At the r2SCAN+rVV10 level, P63/mmc Ru(0001) on Fm-3m K2Se(111) shows a shortest distance across of 2.72 Å and an interface dipole of 4.74 eV.
At the r2SCAN with HSE06's opening level, amorphous SiO2/largely crystalline HfO2 with an oxide layer whose cations are 50% Nb and 50% Ti (remark: a learned potential made the glass) shows a calculated slab gap of 4.186 eV.